First-principles data

Within DFT-HSE06, the La4N2O(11-20) surface in R-3m, No. 166 (t_film = 3.6 Å) is found to have a computed electronic band gap of 0.00 eV.
Within r2SCAN+D3(BJ), a neutral Te vacancy (site 4 of 5) in InSb3SeTe5 in R3m (40-atom cell, from the pure elements) is found to have an energy of formation of 1.57 eV.
ordered Hf0.25Zr0.75N in P-6m2, No. 187 was studied in DFT-r2SCAN, where its DOS within ~0.4 eV of E_F equals 0.254 states/eV per atom.
Within HSEsol, the NaAcPb2S4(100) surface in I4/mmm, No. 139 (t_film = 14.8 Å) is found to have an ionization potential (IP) of 4.67 eV.
Within DFT-HSE06, NbVIr6 in P-6m2, No. 187 is found to have a mean atomic volume of 14.1 A^3/atom.
Within AM05, Pb6STe5 in P-3m1, No. 164 is found to have a computed max. energy gap near E_F of 0.707 eV and a computed energy separation between the highest filled and lowest empty states of 0.707 eV.
Within DFT (LDA), Pt5Pd2Zn in I4/mmm, No. 139 is found to have a DOS within ~0.4 eV of E_F of 0.987 states/eV per atom.
Within DFT-r2SCAN, the Mn2CrCGe(100) surface in I4/mcm, No. 140 (t_film = 5.2 Å) is found to have a DOS within ~0.2 eV of E_F of 0.543 states/eV per atom, a spin polarization near the Fermi level of 7.50 % and a largest single-site spin moment (m_max) of 3.152 μB.